compound, space group, system, theory, remark, result
monoclinic HfO2, P21/c, "F(i)–Y(Hf) pair, lowest formation energy configuration for each q", r²SCAN, not checked against measurements, "relaxation volume (charge -2, Fermi level at the valence band top) 11.9 Å³; relaxation volume (charge -2, Fermi level at the conduction band bottom) 10.1 Å³; slope of the formation energy with tensile biaxial strain in the (001) plane (charge -2, Fermi level at the valence band top) -131 meV/%; slope of the formation energy with tensile strain under uniaxial stress along [100] (charge -2, Fermi level at the valence band top) -92 meV/%"
Si2Ti, Cmcm, "sulfur trapped by the silicon vacancy, most stable of the nonequivalent Si vacancy sites, S with 8 Si and 4 Ti neighbors, including vacancy formation, S uptake from H2S with H2 evolution, Si chemical potential set by pure Si", r²SCAN, not checked against measurements, solution energy (without zero-point energy) 1.10 eV; solution energy (with zero-point energy) 1.01 eV